Computed values

cubic sodium tetraselenophosphate by r2SCAN+rVV10 -> energy to release solid Se 0.58 eV per Se atom, weight loss as selenium in the first decomposition step 9.5 %
Hf2Ba2Se5S (P2_1/m) by r2SCAN+rVV10 (remark: the crystal is unstable) -> energy to release solid Se 1.52 eV per Se atom
AcAsSe (P21/m) by r2SCAN+rVV10 -> energy to release solid Se 1.86 eV per Se atom, weight loss as selenium in the first decomposition step 20.7 %
AlGeSe (R-3m) by r2SCAN+rVV10 (remark: the crystal is unstable) -> energy to release solid Se 1.73 eV per Se atom
chalcopyrite copper gallium diselenide by r2SCAN+rVV10 -> energy to release solid Se 0.89 eV per Se atom, weight loss as selenium in the first decomposition step 33.9 %
Al3SbSe4 (P21/m) by r2SCAN+rVV10 (remark: the crystal is unstable) -> energy to release solid Se 1.04 eV per Se atom
CuKSe (P6_3/mmc) by r²SCAN (remark: the crystal is unstable) -> energy to release solid Se 0.88 eV per Se atom
ThBiY3Se5 (Cmmm) by r2SCAN+rVV10 (remark: the crystal is unstable) -> energy to release solid Se -3.59 eV per Se atom